Computed values

a single Pb adatom on Fe(100) by RPBE => energy change on exchange with a top-layer atom 0.661 eV
W monomer on Ta(110) with a quarter of the first-layer atoms replaced by Mg by r2SCAN+rVV10 (remark: the adatom is metastable, as it's lower once it enters or rearranges the surface; the added element's arrangement is assumed) => energy change on exchange with a top-layer atom -2.584 eV
Cu monomer on Al(111) with a quarter of the first-layer atoms replaced by Pd by r2SCAN+rVV10 (remark: the adatom is metastable, as it's lower once it enters or rearranges the surface; the adatom is partly embedded, or the surface buckles under it; probably depends on the cell's size; the added element's arrangement is assumed) => energy change on exchange with a top-layer atom -0.315 eV
Ru monomer on Cu(111) with a quarter of the first-layer atoms replaced by Cr by DFT (PBEsol) (remark: the program warned about an electronic state; functionals disagree on its spin; the added element's arrangement is assumed) => energy change on exchange with a top-layer atom -0.781 eV
isolated Re adatom on Ni(100) by RPBE (remark: the adatom is metastable, as it's lower once it enters or rearranges the surface) => energy change on exchange with a top-layer atom -1.268 eV